First-principles data

## lutetium niobate (P4̄m2, No. 115), at 8 GPa
PW91 results
direction-averaged hole mass mh (harmonic mean): 1.372 m0

## Mg₂CdSnO₄ (P4mm, No. 99)
rev-vdW-DF2 results
remark: doubtful
direction-averaged hole mass mh (harmonic mean): 1.283 m0

## RuNi₃Ge₂Si₂ (Pm, No. 6)
TPSS results
density of electronic states g(E) within roughly 0.2 eV on either side of the Fermi level: 0.245 states/eV per atom

## TaMo₄ (Fmmm, No. 69)
GGA-PBE results
lattice parameter along the a axis: 3.188 Å
lattice constant b: 4.540 Å
unit-cell edge length c: 22.38 Å
mass per unit volume: 11.58 g/cc
mean nearest-neighbour distance: 2.726 Å